compound; space group; case; functional; surface energy σ [J/m2]
Al1 N1 O1 Zn1(110) surface; No. 31; -; DFT-r2SCAN; 1.73
Fe4 Ga1 Mn1(12-32) surface; No. 164; -; DFT-r2SCAN; 2.23
Bi5 Hg2 In1(001) surface; No. 8; -; r2SCAN+rVV10; 0.47
Al5 Co2 Ta1(116) surface; No. 139; without spin polarization; DFT-r2SCAN; 2.12
Ti3GeN2; P63/mmc; (10-12) surface; DFT-r2SCAN; 1.77
Sr2OTe; P4/nmm; (001) surface; DFT-r2SCAN; 0.29
Co1 Ni1 Y1(101) surface; No. 74; -; DFT-r2SCAN; 1.67
In3CrF6; R-3; (3-2-12) surface; r2SCAN+U; 0.20
B4 Mn2 Mo1(112) surface; No. 71; -; DFT-r2SCAN; 1.98
Ca2GeSiN4; I-42m; (110) surface; DFT-r2SCAN; 0.41
Bi1 Pt2 Tl1(20-21) surface; No. 187; -; r2SCAN+rVV10; 1.14
B6 Fe5(101) surface; No. 65; -; DFT-r2SCAN; 1.95
MgPd4Au4; I4/mmm; (411) surface; DFT-r2SCAN; 1.31
Ag1 Cd1 Na1 S2(11-22) surface; No. 156; -; r2SCAN+rVV10; 0.59
Ti3Mo3B4; Amm2; (122) surface; DFT-r2SCAN; 3.01
HfCuSi; Pnma; (001) surface; DFT-r2SCAN; 2.07